DFT results

RPBE predicts that diffusion of the interstitial Cu along the Σ13 (510)[001] symmetric tilt grain boundary in rock-salt TiN (remark: not checked against measurements) has a ΔE_seg (reference: same defect in bulk TiN, negative = segregation favored) of -6.86 eV.